First-principles data

CeLi2S3 (space group No. 65) by r2SCAN+rVV10 => E_f -1.75 eV per atom
ReAlSi (space group Imm2) by DFT-r2SCAN => E_f -0.49 eV per atom
Na3BaNiGe (space group P4/nmm) by DFT-r2SCAN => E_f -0.26 eV per atom
KLaSe2 (space group R-3m) by r2SCAN+rVV10 => E_f -2.10 eV per atom
Rh2Tc (space group No. 63) by DFT-PBEsol => E_f -0.18 eV per atom
Zr2HIBr5 (space group Amm2) by optB86b-vdW => E_f -1.16 eV per atom
WMo2Te6 (space group R3m) by optB88-vdW => E_f -0.17 eV per atom
SnBi4Te7 (space group No. 164) by r2SCAN+rVV10 => E_f -0.27 eV per atom [expt.: formation enthalpy -255.8 kJ/mol (298 K, EMF)]
Ca2MgB2O6 (space group No. 166) by DFT-r2SCAN => E_f -3.00 eV per atom
Ag2BaSe2 (space group No. 164) by r2SCAN+rVV10 => E_f -1.03 eV per atom
Na2Fr (space group No. 74) by DFT-r2SCAN => E_f 0.04 eV per atom
HgXe3 (space group P63/mmc) by r2SCAN+rVV10 => E_f -0.02 eV per atom
PbBa2BrF5 (space group No. 99) by r2SCAN+rVV10 => E_f -3.42 eV per atom
Cu2SiS3 (space group No. 44) by DFT-r2SCAN => E_f -0.54 eV per atom
α-Rh2As by DFT-r2SCAN => E_f -0.53 eV per atom
AlZrLiSi2 (space group No. 156) by DFT-r2SCAN => E_f -0.32 eV per atom